First-principles data

| formula | system | functional | remark | adsorbate binding energy (negative = attractive) [eV] |
|---|---|---|---|---|
| (CH$_{3}$)$_{3}$CN-precovered Mo(110) (2.9 (CH$_{3}$)$_{3}$CN per nm²) with adsorbed SiH(CH$_{3}$)$_{3}$ | slab cell with a surface area of 1.75 nm² | rev-vdW-DF2 | this method missed its lab check on clean surfaces | -0.38 |